Calculated properties

tetragonal NdRu2Ge2 (I4/mmm) by r²SCAN -> formation energy per atom -0.7 eV atom⁻¹
rhombohedral Sr4Zr3N5 (R-3m) by r²SCAN -> formation energy per atom -1.2 eV atom⁻¹
LaRuOsSi2 (Cmme), (100) surface by r²SCAN -> E_vac − EF 2.0 eV
tetragonal Na2Mn13Ge3 (I4/mmm) by r²SCAN -> D_calc 5.29 g cm⁻³, signed distance to the hull of all other phases (positive above) 24 meV atom⁻¹, E_coh per atom 3.18 eV atom⁻¹, D(EF) 0.40 per eV per atom
monoclinic Na3Sc7Zr3S15 (Cm) by r²SCAN -> shear elastic modulus 33 GPa, tensile modulus 81 GPa
orthorhombic InAlSiTe4 (I222) by r2SCAN+rVV10 -> formation energy per atom -0.3 eV atom⁻¹
Y5Bi2InS12 (C2/c), (10-1) surface by r²SCAN -> surface energy per unit area 0.6 J m-2
rhombohedral Mg7HfSn7GeF48 (R3) by r²SCAN -> shear elastic modulus 27 GPa, tensile modulus 55 GPa
monoclinic SmYGe2 (P21/m) by r²SCAN -> atomic volume 23 A^3/atom
trigonal LiScTe2 (P-3m1) by r²SCAN -> atomic volume 26 A^3/atom
tetragonal Ni2GeSi3 (P4/nmm) by r²SCAN -> shear elastic modulus 50 GPa, tensile modulus 136 GPa
hexagonal LaNi2 (P6/mmm) by r²SCAN -> magnetization M 0.0 μ_B/atom
cubic BiCu3Al4O12(310) slab (Im-3) by r²SCAN (remark: may be polar) -> surface energy per unit area 1.4 J m-2
orthorhombic Ti3TcRu2 (Cmmm) by r²SCAN -> magnetization M 0.0 μ_B/atom
rhombohedral Ti13Sn8N7(0001) slab (R-3m) by r²SCAN (remark: on the second side of (0001), next to Sn) -> energy barrier for dissociating gaseous H2O on the surface (r²SCAN) 1.25 eV, kinetic barrier to dissociation of surface-bound H2O with the r2SCAN meta-GGA 1.35 eV, ETS for H2O dissociation in r2SCAN 1.25 eV, adsorption energy ΔE_ads of H2O dissociated into neighboring fragments, calculated with r2SCAN 0.71 eV
trigonal CeGeAsO6(2-1-11) slab (P312) by r²SCAN -> E_vac − EF 5.2 eV
rhombohedral Th13N14 (R-3m) by r²SCAN -> formation energy per atom -1.7 eV atom⁻¹
monoclinic Hg4Cd30Te (C2/m) by r2SCAN+rVV10 (remark: with most of the surface rearranged) -> elongation of the Wulff shape 1.05, degree of flatness of the equilibrium particle shape 1.31, surface area fraction of the dominant form on the equilibrium crystal shape 31 %, ⟨γ⟩_Wulff 0.58 J m-2, formation energy ΔEf for a 5 nm crystallite 0.127 eV atom⁻¹
rhombohedral Tl8TiO6(10-11) slab (R-3) by r2SCAN+rVV10 -> surface energy per unit area 0.3 J m-2
Hf2GeAs3 (P-4m2) by r²SCAN -> shear elastic modulus 54 GPa, tensile modulus 141 GPa
tetragonal HfPt5Be (P4/mmm) by r²SCAN -> calculated electronic band gap 0.0 eV
CsGaSe2-mC64 (C2/c), (10-1) surface by r2SCAN+rVV10 -> surface energy per unit area 0.4 J m-2
tetragonal Hf8Cu5Pb2 (P42/mnm) by r²SCAN -> incompressibility 94 GPa
triclinic NbMoO4(110) slab (P-1) by r²SCAN -> surface energy per unit area 1.5 J m-2